1. the gas-phase reaction TaCl2(OH)3 → TaCl(OH)3 + Cl: a collision-limit estimate on r2SCAN-D4//PBE0-D3(BJ) (remark: not checked against measurements) upper bound on log10(k∞/s⁻¹) at 200 °C -29.2, upper bound on log10(k∞/s⁻¹) at 300 °C -21.0, upper bound on log10(k∞/s⁻¹) at 400 °C -15.3